Simulation summary

| Compound | Case | Theory | Remark | Mean initial-state O 1s binding-energy shift (relative to the same atoms without the defect) [eV] |
|---|---|---|---|---|
| amorphous InGaZnO4 (cooled at 270 K/ps) | 12 O atoms (those within 4 Å of the defect) at interstitial H (charge -1; as H on metal; nearest metals Zn at 1.7 Å, In at 1.8 Å, Ga at 2.5 Å, Zn at 3.3 Å and Zn at 3.3 Å) | r2SCAN | not checked against measurements; a learned potential made the glass; usually not the lowest form at this charge; without the cell's charged background, about 0.2 eV higher per unit of positive charge | 0.06 |